Calculated properties

Within rev-vdW-DF2, CHC(O)CCHO_ads on iridium (100) is found to have a net atoms-in-molecules (AIM) charge of the adsorbate of -0.89 e, an adsorption-induced work function change at a coverage of one adsorbate per 1.19 nm² of 0.16 eV and a maximum harmonic vibrational wavenumber of the adsorbate of 3044 1/cm.

An O atom (bonded to 1 Ga and 3 Zn at 1.89 to 2.29 Å) in a-Ga-Zn-O (cation ratio Ga:Zn = 1:2) (quenched structure 4, no defects) was studied in DFT (r2SCAN) (remark: such values missed their lab check; a learned potential made the glass), where its oxygen-17 quadrupolar coupling C_Q equals 2.91 MHz and its quadrupole asymmetry parameter η equals 0.45.

Within r2SCAN ΔSCF, the complex formed by a substitutional C impurity and a substitutional S impurity in Ge (germanium) (at the measured lattice, charge 0, atom: C with 3 Ge at 1.94 Å, part of the defect) (remark: such values missed their lab check; one k-point can split like atoms by about 0.3 eV) is found to have a ΔE_B(C 1s) relative to C_Ge (q = 0) of -1.68 eV, an initial-state contribution to the C 1s core-level shift relative to substitutional C on the Ge site in charge state 0 of -1.58 eV and a final-state component of the C 1s CLS (vs. C_Ge with q = 0) of -0.10 eV.

Within rev-vdW-DF2//r2SCAN+rVV10, the etch step (*O)ZrF3 + HCl(g) → *OH + ZrClF3(g) (HCl breaking the last Zr-O back bond; once the site has reacted with 2 HF; Zr in place of the reacting Si atom; the site also has a dative bond to *OH) on hydroxylated (101) face of α-cristobalite (SiO2) bearing 4.9 Q³ silanols per nm² (1.63 nm² supercell) (remark: not checked against measurements) is found to have a reactant adsorption energy (negative if bound) of -0.30 eV, a net energy change from isolated reactants to isolated products of 0.91 eV, a net energy change from separated reactants to separated products at the best site located of 0.82 eV, an adsorbed product complex energy with respect to the isolated reactants of -0.27 eV and a desorption energy E_des of the volatile product of 1.18 eV.

Re on Hf's site in monoclinic HfO2 (P21/c) (charge +2, spin 1/2, about C1 symmetry, nucleus: O with 1 Re at 1.86 Å and 2 Hf at 2.22 to 2.24 Å, 1.86 Å from the atom with the most spin) was studied in r2SCAN on HSE06 geometries (remark: in a test radical the isotropic part was over 25% off the all-electron value), where its isotropic ¹⁷O HFCC equals -2.39 MHz and its axial component of the ¹⁷O hyperfine tensor, (A∥ − A_iso)/2 equals -9.54 MHz.

scission of surface-bound SiCl3CH3 into surface-bound CH3 and SiCl3 on the Si/Ti termination of Ti5Si3(0001) was studied in RPBE//rev-vdW-DF2 (remark: the program warned about an electronic state; only an estimate, as no saddle converged; the reactant is unbound in this method, so this means little), where its forward activation barrier from the adsorbed reactant equals 0.42 eV.

The band of the antisymmetric C-H stretch of CH3 bonded to N (mixed with the C-H stretch of CH3 bonded to N; the 3rd highest in wavenumber of 3 such; 2 modes per cell) at the reacting site after the step Hf(NMe2)4 → Hf(NMe2)3* + NMe2* on Ru(0001), with a quarter layer of O in hcp hollows (2×2) (1.0 nm² cell) was studied in rev-vdW-DF2 (remark: the product may have lower forms), where its average bond length for the stretching mode equals 1.112 Å.

Within hybrid DFT (HSE06), the complex formed by Fe replacing Ga and In replacing Ga in β-gallia (C2/m, #12) (charge 0, spin 5/2, on the Ga site with 6 O at a mean 2.00 Å and the Ga site with 6 O at a mean 2.00 Å, about C1 symmetry, nucleus: O with 3 Ga at 1.86 to 2.07 Å and 1 Fe at 2.10 Å, 2.1 Å from the atom with the most spin) is found to have a smallest-magnitude principal value of the ¹⁷O hyperfine tensor of -6.82 MHz, an intermediate-magnitude principal value of the ¹⁷O hyperfine tensor of -6.96 MHz, a largest-magnitude principal value of the ¹⁷O hyperfine tensor of -14.6 MHz and a core contribution to the ¹⁷O Fermi contact term of 1.89 MHz.

Within DFT (r2SCAN), a freestanding 1.19-nm-thick (111)-oriented thin film of cubic Au (gold) (Fm-3m, #225) (5 layers of atoms, upper face decorated with ordered chlorine adatoms at an areal density of 6.8 nm⁻²) is found to have a perpendicular offset Δz of Cl above the highest-lying atom of the film of 2.00 Å and a d_min(Cl_ads–Au) of 2.51 Å.

a vacuum-separated ZrO2 (101) slab containing 5 cation planes and constructed from the nonpolar orthorhombic structure (space group Pbcn) (indices based on a 5.0 × 5.6 × 5.2 Å unit cell, bare surfaces) was studied in LDA on r2SCAN+rVV10 geometries (remark: not checked against measurements; the Pbcn crystal isn't quite a minimum; it may have no barrier to the lower form; only metastable), where its surface energy (mean of both faces) equals 1.66 J/m² and its abs(E_vac(top face) − E_vac(bottom face)) equals 0.34 eV.

Within rev-vdW-DF2, Si-terminated tetragonal WSi2(112) with B substituted for one first-layer Si atom (boron relaxes away from the ideal site) is found to have a B–W nearest-neighbour distance of 2.45 Å.

Within optB88-vdW//rev-vdW-DF2, the reaction Al(C2H5)F* → AlF* + C2H5* on Al-terminated NiAl(100) (remark: this method puts whole depositions too far uphill) is found to have an energy change of the surface reaction, each species adsorbed on its own of -0.39 eV.

Within DFT (r2SCAN), a Ga atom (bonded to 4 O at 1.85 to 1.91 Å) in amorphous In-Ga oxide (In:Ga = 1:5) (defect-free, quenched sample 8) (remark: such values missed their lab check; a learned potential made the glass) is found to have a ⁷¹Ga quadrupole coupling C_Q (eQV_zz/h) of 20.3 MHz and a quadrupole asymmetry parameter η of 0.53.

Within r2SCAN+rVV10, perovskite SrHfO3 with 1 Zn_Hf and 2 Nb_Hf substitutions in 8 formula units (most stable configuration found, fully relaxed, P-1 symmetry, pseudocubic a ≤ b ≤ c) (remark: this method missed its lab check) is found to have a frequency of the soft mode polarized along a of 207 1/cm, a frequency of the b-polarised soft phonon of 168 1/cm, a soft-mode frequency along the c axis of 170 1/cm, a soft-mode fraction of the ionic dielectric constant along a of 0.10, a fraction of the b-axis ionic permittivity due to the soft mode of 0.22 and a Δε_soft/ε_ion along c of 0.12.

Ag diffusion by exchange with a vacancy in hexagonal NbSi2 (niobium disilicide) (P6_222, #180) (on the Nb sublattice, in a pair with one Nb vacancy) was studied in optB86b-vdW on r2SCAN geometries (remark: not checked against measurements), where its solute–vacancy binding energy (positive = attractive) equals 0.15 eV.

Within PBE0-D3(BJ)//ωB97X-D3(BJ) (ωB97X-V for some structures), the gas-phase oxidative addition Ru(cymene) + HF → RuH(cymene)F (cymene: p-cymene) (remark: the same calculation in ωB97M-V missed its lab check on transition metals' reaction enthalpies) is found to have an enthalpy change of the reaction at 298 K of -168.7 kJ mol⁻¹.

An O atom (bonded to 1 Ga and 3 Zn at 1.80 to 2.22 Å) in a-Ga-Zn-O (cation ratio Ga:Zn = 1:1) (quenched structure 5, no defects) was studied in DFT (r2SCAN) (remark: such values missed their lab check; a learned potential made the glass), where its oxygen-17 quadrupolar coupling C_Q equals -3.16 MHz and its quadrupole asymmetry parameter η equals 0.39.

Within transition-state theory with Eckart tunneling on r2SCAN-D4//ωB97X-D3(BJ), the formation of MoO(OH)Cl2F from MoO2Cl2 and HF via gas-phase addition (remark: not checked against measurements; may be far slower at low pressure) is found to have a base-10 logarithm of the limiting high-pressure rate constant k_∞ in cm³ molecule⁻¹ s⁻¹ at 100 °C of -19.0, a base-10 logarithm of the limiting high-pressure rate constant k_∞ in cm³ molecule⁻¹ s⁻¹ at 200 °C of -17.9, a base-10 logarithm of the limiting high-pressure rate constant k_∞ in cm³ molecule⁻¹ s⁻¹ at 300 °C of -17.0 and a base-10 logarithm of the limiting high-pressure rate constant k_∞ in cm³ molecule⁻¹ s⁻¹ at 400 °C of -16.5.

the gas-phase abstraction Ru(cod)(CO)3 + H → Ru(cyclo[CH2CH2CHCHCH2CHCHCH])(CO)3 + H2 (cod: 1,5-cyclooctadiene) was studied in transition-state theory with Eckart tunneling on r2SCAN-D4//ωB97X-D3(BJ) (remark: not checked against measurements), where its base-10 logarithm of the limiting high-pressure rate constant k_∞ in cm³ molecule⁻¹ s⁻¹ at 100 °C equals -9.0, its base-10 logarithm of the limiting high-pressure rate constant k_∞ in cm³ molecule⁻¹ s⁻¹ at 200 °C equals -9.2, its base-10 logarithm of the limiting high-pressure rate constant k_∞ in cm³ molecule⁻¹ s⁻¹ at 300 °C equals -9.4 and its base-10 logarithm of the limiting high-pressure rate constant k_∞ in cm³ molecule⁻¹ s⁻¹ at 400 °C equals -9.5.

the second transition state in the aqueous oxidation of the Si-Si bond of SiH-Si at a corner of a ten-atom cage cut from silicon and capped with H, as on a (111) face (a cluster model of silicon) by H2O2 with F⁻ (3 further explicit waters, etchant at 1 mol/L, its parts already together, multistep oxidation; at this point: Si-O forms, Si-Si breaks, O-O breaks and 4 H transfers) was studied in ωB97M-V/SMD//B3LYP-D4, where its Wiberg bond index of the Si–Si bond to the leaving group equals 0.64, its q_IAO(central Si) equals -0.01 e, its charge of the departing Si atom in the intrinsic atomic orbital basis equals 0.57 e and its Si-O Wiberg bond order (forming bond) equals 0.17.

Within ωB97M-V without VV10//ωB97X-D3(BJ), gaseous ScCl2(NEt2) (name: dichloro(diethylamido)scandium) is found to have a permanent dipole moment (PDM) of 4.46 D.

A vacancy of O in ZrSiO4 (I41/amd) (charge +1, spin 1/2, about Cs symmetry, nucleus: O with 1 Si at 1.61 Å and 2 Zr at 2.15 to 2.30 Å, 1.61 Å from the atom with the most spin, mean of 2 alike) was studied in r2SCAN on HSE06 geometries (remark: this charge is never the stable one), where its nuclear quadrupole coupling constant of ¹⁷O equals -2.91 MHz and its site spin magnetisation (Voronoi-cell integration) equals 0.054 electrons.

Within hybrid DFT (HSE06), Pd replacing In in cubic indium sesquioxide (charge 0, spin 1/2, on the In site with 6 O at a mean 2.18 Å, about Ci symmetry, nucleus: O with 3 In at 2.11 to 2.18 Å and 1 Pd at 2.27 Å, 2.27 Å from the atom with the most spin, mean of 2 alike) is found to have a smallest-magnitude principal value of the ¹⁷O hyperfine tensor of -54.7 MHz, an intermediate-magnitude principal value of the ¹⁷O hyperfine tensor of -54.9 MHz, a largest-magnitude principal value of the ¹⁷O hyperfine tensor of -120 MHz and a core contribution to the ¹⁷O Fermi contact term of 18.1 MHz.

Within DFT (LDA), monoclinic ZrO2, space group P21/c, with Sn substituted on 6.25% of the cation sublattice (polar-phase (001) in-plane lattice, ε_∥ = +2%, this phase in its lowest-energy epitaxial orientation, single quasirandom Zr30Sn2O64 supercell) (remark: not checked against measurements) is found to have a direction-averaged clamped-strain static permittivity of 19.2, a low-frequency clamped dielectric constant normal to the film, long and twofold axes in-plane of 21.8, an average high-frequency dielectric constant ε_∞ of 5.25, a lowest principal static κ at fixed strain of 16.1, an intermediate principal low-frequency dielectric constant at constant strain, ionic plus electronic of 19.5 and a largest principal static ε_r at constant strain of 21.9.

The reaction OH* + H2O2 → OOH* + H2O (surface group's replacement) on hydroxylated rutile SnO2 (110) surface with terminal and bridging OH densities of 4.7 and 4.7 nm⁻² respectively (surface cell area 1.29 nm²) was studied in transition-state theory on r2SCAN+rVV10 (remark: not checked against measurements; a lower path may exist; sensitive to the slab's thickness), where its log10 of the surface reaction rate constant in s⁻¹, starting from the adsorbed state, at 300 °C equals 3.4 and its log10 of the surface reaction rate constant in s⁻¹, starting from the adsorbed state, at 400 °C equals 4.7.

An O atom (bonded to 4 In; 3.96 Å from the defect) at interstitial H (charge -1; as H on metal; nearest metals Zn at 1.7 Å, In at 1.9 Å, Zn at 2.2 Å, Zn at 3.3 Å and In at 3.5 Å) in amorphous 5:1:6 indium-gallium-zinc oxide was studied in LAK on r2SCAN geometries (remark: such values missed their lab check; a learned potential made the glass; usually not the lowest form at this charge), where its oxygen-17 quadrupolar coupling C_Q equals 2.14 MHz.

the product complex of the gas-phase ligand exchange Mo(CH2CHCH2)Cp(CO)2 + SiCl4 → MoCpCl(CO)2 + SiCl3CH2CHCH2 (singlet spin state) was studied in ωB97X-D3(BJ), where its r(Mo–C) of the scissile bond equals 2.27 Å, its Mayer bond order of the Mo–C bond broken in the reaction equals 1.35, its r(Si–Cl) of the scissile bond equals 4.80 Å, its Mayer bond order of the Si–Cl bond broken in the reaction equals 0.00, its r_Mo–Cl (bond formed during the reaction) equals 2.49 Å and its molybdenum-chlorine bond order from Mayer analysis for the bond that the reaction forms equals 0.89.

An F atom (bonded to C; one of 6 alike) of intact adsorbed hexafluoroacetylacetone (enol) on amorphous Al2O3 with 7.2 F per nm² (coverage 0.90 per nm²) was studied in r2SCAN ΔSCF on r2SCAN+rVV10 geometries (remark: its lab check passed, but had no case like this; one small patch, and a learned potential made the glass; the surface is metastable, as it has a lower form), where its F 1s core-level binding energy (CLBE, from the surface's pre-adsorption vacuum level, aligned to one measured peak) equals 694.70 eV.

monoclinic Ni3Sn4 (C2/m, #12) (Ni3Sn4 prototype, axes b < c < a, β = 105°, pulled along [001] with the remaining stresses relaxed to zero) was studied in DFT (PBEsol), where its tensile Cauchy stress σ at a strain of 11.2% equals 7.27 GPa and its tensile Cauchy stress σ at a strain of 12.5% equals 6.44 GPa.

orthorhombic Pmc2₁ MgZnO2 with W at 1.3×10²¹ cm⁻³ on 6.25% of Mg sites (ordered alloy, periodic array of neutral dopants, at the undoped r2SCAN lattice, third-lowest competing form, site symmetry m) was studied in DFT (r2SCAN) (remark: not checked against measurements), where its energy relative to the preferred form with site symmetry m equals 0.19 eV, its mean NN distance d_NN of W equals 2.045 Å, its length of the shortest bond to tungsten equals 1.875 Å, its longest first-neighbour distance around the tungsten atom equals 2.115 Å, its displacement Δr of W relative to the host lattice site equals 0.56 Å and its net magnetic moment per dopant equals 2 μB.

the reaction Ni(iPr-dad)2* → Ni(CH3CH(CH3)NCHCHNC(CH3)CH3)(iPr-dad)* + H* on Ni(111) (iPr-dad: 1,4-diisopropyl-1,4-diazabutadiene) was studied in harmonic transition-state theory on r2SCAN+rVV10//rev-vdW-DF2 (remark: the same calculation in rev-vdW-DF2 missed its lab check on barriers; its magnetic state may differ from rev-vdW-DF2's; the barrier may be far too high, as the path may not begin at the reactant's lowest pose), where its lg(k_fwd/s⁻¹) at 200 °C equals 9.7, its lg(k_fwd/s⁻¹) at 300 °C equals 10.5, its lg(k_fwd/s⁻¹) at 400 °C equals 11.0 and its log₁₀ of the surface reaction probability per collision from the gas phase at 300 °C equals 0.0.

Mo replacing Zr in orthorhombic PbZrO3 (lead zirconium oxide) (Pbam, #55) was studied in DFT (r2SCAN), where its molybdenum Bader net charge at a total defect charge of +2 equals 2.86 e, its molybdenum Bader net charge at a total defect charge of +1 equals 2.61 e, its molybdenum Bader net charge at a total defect charge of 0 equals 2.31 e and its molybdenum Bader net charge at a total defect charge of -1 equals 1.95 e.